{"compound": "normal spinel MgAl₂O₄", "system": "Ru(Al) center", "method": "hybrid DFT (HSE06)", "nearest-neighbor Ru-O distance (charge state -1) [Å]": 2.11, "Ru off-site displacement, q = -1 [Å]": 0.00}
{"compound": "ZrSiO4", "space_group": "I41/amd", "system": "Ru on Si's site", "method": "hybrid DFT (HSE06)", "nearest-neighbor Ru-O distance (charge state +2) [Å]": 1.72, "Ru off-site displacement, q = +2 [Å]": 0.22, "nearest-neighbor Ru-O distance (charge state +1) [Å]": 1.76, "Ru off-site displacement, q = +1 [Å]": 0.02, "nearest-neighbor Ru-O distance (charge state 0) [Å]": 1.82, "Ru off-site displacement, q = 0 [Å]": 0.00}